Simulation summary

- Ba2LaCu5S6 (#12), N-for-S substitution (N_{S}) (3-fold site), 1 in every 12 substituted: AM05 (remark: doubtful: the moment doesn't fit the electron count, so bands are partly filled on this k-mesh) net spin moment of the cell 0.800 μB, largest spin moment on one atom 0.129 μB